amorphous InGaZnO4 (cooled at 270 K/ps), Zn atom (bonded to 4 O at 1.88 to 2.04 Å), defect-free, quenched sample 8
functional: r2SCAN with semicore states
remark: such values missed their lab check; a learned potential made the glass
⁶⁷Zn quadrupole coupling constant (C_Q): -16.3 MHz

amorphous indium zinc oxide with an atomic In:Zn ratio of 1:5, Zn atom (bonded to 5 O; 2.89 Å from the defect) at interstitial H (charge -1; as a hydroxyl; nearest metals Zn at 2.3 Å, Zn at 2.3 Å, Zn at 2.6 Å, Zn at 2.7 Å and Zn at 2.9 Å)
functional: HSE06 on r2SCAN geometries
remark: such values missed their lab check; a learned potential made the glass; it may ionize in a larger cell; metals trap two of the electrons, and in HSE06 such forms are almost never as stable as charge +1
⁶⁷Zn quadrupole coupling constant (C_Q): -20.4 MHz